ordered BaTe₀.₂₅S₀.₇₅ (Pm-3m) by DFT (PBEsol) → highest Gamma-point phonon wavenumber of the calculated cell 153.0 cm^-1, energy of mixing ΔE_mix (reference states: BaTe and BaS, both in space group Fm-3m) 74.66 meV per atom
Ba2Ca3Bi2O2 (P-4m2) by HSE06 hybrid DFT → highest Gamma-point phonon wavenumber of the calculated cell 428.2 cm^-1
MnCo (Pm-3m) by HSE06 hybrid DFT (remark: doubtful) → highest Gamma-point phonon wavenumber of the calculated cell 249.6 cm^-1
Sn₂ScLiO₆ (R3) by r2SCAN meta-GGA → highest Gamma-point phonon wavenumber of the calculated cell 702.1 cm^-1
CdBiS2Br (C2/m) by r2SCAN meta-GGA → highest Gamma-point phonon wavenumber of the calculated cell 303.0 cm^-1
2H-Si₀.₅Ge₀.₅ by HSE06 hybrid DFT → highest Gamma-point phonon wavenumber of the calculated cell 419.8 cm^-1
In4Sn4Bi3Sb (P-43m) by r2SCAN meta-GGA → highest Gamma-point phonon wavenumber of the calculated cell 98.51 cm^-1
Zn4Si3GeN8 (P1) by r2SCAN meta-GGA → highest Gamma-point phonon wavenumber of the calculated cell 919.4 cm^-1, energy of mixing ΔE_mix (reference states: ZnSiN₂ and ZnGeN₂, both in space group Pna21) 4.091 meV per atom
GaBiSe2 (C2/m) by MACE-MPA-0 (machine-learned potential) → highest Gamma-point phonon wavenumber of the calculated cell 136.1 cm^-1
Al₄ZnCdO₈ (R3m) by HSE06 hybrid DFT → highest Gamma-point phonon wavenumber of the calculated cell 849.6 cm^-1
RbAuC2 (P42/mmc) by WC → highest Gamma-point phonon wavenumber of the calculated cell 2004 cm^-1
Na₃RbCs₂As₂ (R-3m) by DFT-LDA → highest Gamma-point phonon wavenumber of the calculated cell 278.2 cm^-1
Cs2InGaSe4 (C2) by PET-OMat-S+D3(BJ) (machine-learned potential) → highest Gamma-point phonon wavenumber of the calculated cell 255.2 cm^-1, energy of mixing ΔE_mix (reference states: CsGaSe₂ and CsInSe₂, both in space group C2/c) 4.780 meV per atom
wurtzite-derived orthorhombic zinc tin nitride (Pna2₁) by DFT (PBEsol) → highest Gamma-point phonon wavenumber of the calculated cell 646.2 cm^-1
Hf2NbNi6Ga3 (Immm) by SevenNet-l3i5 (machine-learned potential) → highest Gamma-point phonon wavenumber of the calculated cell 208.0 cm^-1
Sr₂BaAs₂ (P-3m1) by WC → highest Gamma-point phonon wavenumber of the calculated cell 159.9 cm^-1